Task: estimate the r²SCAN+rVV10 result for monoclinic Rb₂CaHg₂Se₄ (space group C2/m, #12).
Answer: mean Bader charge (Rb) 0.81 e, mean Bader charge (Ca) 1.50 e, mean Bader charge (Hg) 0.30 e and mean Bader charge (Se) -0.93 e

Q: What does r²SCAN+rVV10 give for rhombohedral SrCaPdAl (space group R3m, #160)?
A: The colour CIELAB (L*) is 83, the colour CIELAB (a*) is 4, the colour CIELAB (b*) is 3 and the colour CIELAB (C*) is 5.

As measured, Rb2O2 (Immm) has a density of 3.8 g/cm³.
Task: estimate the DFT (r2SCAN) result for orthorhombic rubidium peroxide (space group Immm, #71).
Answer: shear modulus 11.0 GPa, Young's modulus 29.3 GPa, Poisson ratio 0.34, density 3.81 g/cm³, hydrostatic bulk modulus 29.5 GPa and universal anisotropy index 0.63

Q: What does r²SCAN+rVV10 give for triclinic C₁₅H₁₂N₆OPbS₂ (space group P1̄, #2)?
A: The nearest neighbours (Pb–N) is 2.39 Å.

Q: What does r²SCAN+rVV10 give for tetragonal Ca₂LaCBi (space group P4/mmm, #123)?
A: The unscreened plasma energy of free electrons is 2.56 eV, the least unscreened plasma energy over polarisations is 2.23 eV, the lowest plasmon is 13.13 eV, the sunlight absorbed by an opaque piece is 65 %, the daylight through a 10 nm film is 40 % and the width of hyperbolic range is 0.00 eV.

Task: estimate the DFT (r2SCAN) result for tetragonal IrPdIn₂ (space group P4/mmm, #123).
Answer: plasma frequency 6.56 eV, rms Fermi velocity 8.63 ×10⁵ m/s, resistivity times mean free path 10.4 ×10⁻¹⁶ Ω m², lowest plasma frequency 5.07 eV, highest plasma frequency 7.19 eV and resistivity times mean free path along best axis 8.48 ×10⁻¹⁶ Ω m²

Task: estimate the DFT (r2SCAN) result for tetragonal Y₄Fe₃Ga₁₆ (space group P4/mmm, #123) (remark: metallic, and in good metals electrons carry most of the heat).
Answer: bulk over shear modulus 1.51, longitudinal sound speed 4.89 km/s, transverse sound speed 2.90 km/s, mean sound speed 3.21 km/s, Debye temperature 368 K and minimum lattice thermal conductivity 0.88 W/(m K)

Task: estimate the r²SCAN + spin-orbit coupling result for monoclinic K₂VBr₆ (space group C2/m, #12).
Answer: orbital moments (spins along [0.64 0 1], V) -0.066 μB and orbital moments (spins along [1 0 −0.80], V) 0.030 μB

In experiments on FeVO4·H2O (P-1), the density is 3.28 g/cm³ (schubnelite).
Task: estimate the r²SCAN+U result for triclinic FeVO₄·H₂O (space group P1̄, #2).
Answer: shear modulus 41.4 GPa, Young's modulus 102 GPa, Poisson ratio 0.23, density 3.28 g/cm³, hydrostatic bulk modulus 60.0 GPa and universal anisotropy index 0.88

Q: What does DFT (r2SCAN) give for hexagonal TbCuSi (space group P6₃/mmc, #194)?
A: The states at the Fermi level per eV per atom of its element (Tb 5d) is 0.75, the states at the Fermi level per eV per atom of its element (Cu 3d) is 0.076 and the states at the Fermi level per eV per atom of its element (Si 3p) is 0.17.

Q: What does DFT (r2SCAN) give for monoclinic HfZrTiNi₃PdAs₄ (space group Pm, #6)?
A: The calculated band gap with spin-orbit coupling is 0.00 eV.

Task: estimate the DFT (r2SCAN) result for tetragonal Mg₂Pd₈As (space group P4/mmm, #123) (remark: metallic, and in good metals electrons carry most of the heat).
Answer: bulk over shear modulus 2.94, longitudinal sound speed 4.75 km/s, transverse sound speed 2.30 km/s, mean sound speed 2.58 km/s, Debye temperature 308 K and minimum lattice thermal conductivity 0.83 W/(m K)

Q: What does DFT (r2SCAN) give for orthorhombic Sr₄Zn₃Si (space group Pmm2, #25)?
A: The volume is 31 Å³ per atom.

Q: What does DFT (r2SCAN) give for triclinic Ca₄TiN₄ (space group P1̄, #2)?
A: The elastic constant (C24) is 11.2 GPa, the elastic constant (C25) is 15.9 GPa, the elastic constant (C26) is 2.8 GPa, the elastic constant (C34) is -18.0 GPa, the elastic constant (C35) is 3.6 GPa and the elastic constant (C36) is 7.5 GPa.

Task: estimate the DFT (r2SCAN) result for monoclinic Y₃InO (space group C2/c, #15).
Answer: resistivity times mean free path along worst axis 62.9 ×10⁻¹⁶ Ω m²

Q: What does DFT (r2SCAN) give for tetragonal LaIrSiP (space group P4/nmm, #129)?
A: The colour CIELAB (L*) is 70, the colour CIELAB (a*) is -2, the colour CIELAB (b*) is -3 and the colour CIELAB (C*) is 4.

Q: What does DFT (r2SCAN) give for tetragonal Hf₃Ru₄Zn (space group P4/mmm, #123)?
A: The interband ε2 (3 eV) is 19 and the interband ε2 (5 eV) is 12.

Q: What does DFT (r2SCAN) give for tetragonal HfPdAu (space group I4mm, #107)?
A: The states at Fermi level with spin-orbit coupling is 0.34 per eV per atom.

Q: What does DFT (r2SCAN) give for Ca2Si (space group P63/mmc)?
A: The permittivity at 633 nm (ε1) is 16 and the permittivity at 633 nm (ε2) is 20.

Q: What does DFT (r2SCAN) give for 99Ru Mössbauer spectroscopy of monoclinic Sc₃RuGa₃ (space group C2/m, #12)?
A: The isomer shift against Ru metal (Ru) is -0.10 mm/s, the quadrupole coupling (Ru) is -0.65 mm/s, the field gradient Vzz (Ru) is -8.39 ×10²¹ V/m² and the field gradient's asymmetry (Ru) is 0.80.

Task: estimate the r²SCAN+rVV10 result for tetragonal KMnSb (space group P4/nmm, #129).
Answer: field gradient Vzz (K) 0.176 ×10²¹ V/m², field gradient's asymmetry (K) 0.00, quadrupole coupling size (K) 0.257 MHz, highest NQR line (K) 0.128 MHz, field gradient Vzz (Mn) 1.40 ×10²¹ V/m² and field gradient's asymmetry (Mn) 0.00

Task: estimate the r²SCAN+rVV10 result for xilingolite (Pb₃Bi₂S₆).
Answer: bulk modulus 51 GPa

Task: estimate the DFT (r2SCAN) result for monoclinic ScRuGa₂ (space group P2₁/m, #11).
Answer: interband ε2 (3 eV) 16 and interband ε2 (5 eV) 9.1

Q: What does DFT (r2SCAN) give for rhombohedral Rb₂LiNp₃O₁₂ (space group R3̄m, #166)?
A: The energy of formation is -2.6 eV per atom.